Simulation summary

| Formula | Space group | Case | Method | Remark | Formation energy from the elements [eV atom⁻¹] |
|---|---|---|---|---|---|
| CaAs | P63/mmc | started as wurtzite | r²SCAN+D3(BJ) | doubtful: it includes the strain energy of another functional's geometry | -0.72 |
| lanthanum iron aluminum oxide LaFeAl2O6 | P4/mmm | - | r2SCAN | not the ground state | -2.73 |
| Sn2SiC | R3m | - | PBEsol | - | 0.41 |
| MgCdY6Al4 intermetallic | P4/mmm | - | LDA | doubtful: it includes the strain energy of another functional's geometry | -0.40 |
| Ba6Zn2HgIn3 intermetallic | Immm | - | PBEsol | - | -0.36 |
| titanium platinum nickel silicide Ti2PtNiSi2 | R3m | - | PBEsol | - | -0.88 |
| CoPd2 | C2/m | spins ferromagnetic | r2SCAN | - | -0.01 |
| In3ZnAsTe4 | P1 | - | r2SCAN | - | -0.47 |
| Hg2Zn3Se5 | R3m | - | HSE06 | doubtful: it includes the strain energy of another functional's geometry | -0.62 |
| AlGa2N2As | P63mc | - | rev-vdW-DF2 | - | -0.26 |
| CdSiCl6 | R-3 | - | PBEsol | - | -1.04 |
| Nb2TiTaC4 | P3m1 | - | PBEsol | - | -0.18 |
| AlGa2NAs2 | P-3m1 | - | HSE06 | doubtful: it includes the strain energy of another functional's geometry | 0.14 |
| Cu7Ni intermetallic | Fm-3m | - | PBEsol | - | 0.00 |
| Pb4Ge7C5 | Pm | - | optB86b-vdW | doubtful: it includes the strain energy of another functional's geometry | 0.62 |
| AgAlSnS4 | C2 | - | PET-OMAD-S (machine-learned potential) | - | -0.54 |
| TaRh intermetallic | R-3m | - | HSE06 | - | -0.26 |
| C10H10Br6IN2P | C2/m | - | r²SCAN+D3(BJ) | - | -0.17 |
| CdHg3ZnTe5 | R3m | - | MACE-MPA-0+D3(BJ) (machine-learned potential) | - | -0.19 |
| sodium calcium iridium hydride NaCaIrH6 | P42/mmc | - | LDA | - | -0.69 |
| magnesium lanthanum yttrium oxide MgLaYO4 | Aem2 | - | PBEsol | - | -3.28 |
| hafnium tantalum vanadium carbide Hf2TaV3C4 | P-3m1 | - | MACE-MPA-0 (machine-learned potential) | - | -0.44 |
| Nb2ZrSiC4 | P3m1 | - | PBEsol | - | 0.02 |
| Zr2Al2C3 | C2/m | - | PBEsol | - | -0.39 |
| Pd4Zr2HfGe2Si2 | Immm | - | LDA | doubtful: it includes the strain energy of another functional's geometry | -0.89 |
| silver cobalt aluminum telluride AgCo2AlTe4 | I-42m | - | vdW-DF-cx | not the ground state; doubtful: it includes the strain energy of another functional's geometry | 0.06 |
| MgCaSi2P4 | I-4 | - | WC | doubtful: it includes the strain energy of another functional's geometry | -0.52 |
| MnHf3Sc3TeSe | P-6 | spins ferromagnetic | PBEsol | - | -0.66 |
| antiperovskite CuFe3N | - | - | LDA | - | -0.22 |
| Mo3NbCN3 | P3m1 | - | RPA@PBEsol | doubtful: it includes the strain energy of another functional's geometry | -0.45 |
| sodium cobalt tin selenide Na2CoSnSe4 | I-4 | - | r2SCAN | doubtful: it includes the strain energy of another functional's geometry | -0.77 |
| SrRhO6I | P312 | - | HSE06 | doubtful: two programs disagree under PBEsol | -1.29 |